DFT results

* Mn₂S₃ (space group #167): HSE12 magnetic moment 0.00 μB per atom
* Ca2CdAsSb (space group Cmc21): HSE calculated minimum direct energy gap 1.340 eV